formula; symmetry; method; single-crystal elastic constant C44 [GPa]; Poisson's ratio (Voigt–Reuss–Hill average); longitudinal wave speed c_L in a polycrystal [km/s]; transverse sound velocity v_t of the polycrystalline aggregate [km/s]; θ_D from the mean sound velocity [K]
TaCd3; Pm-3m; DFT-r2SCAN; 67.63; 0.297; 4.070; 2.186; 270.6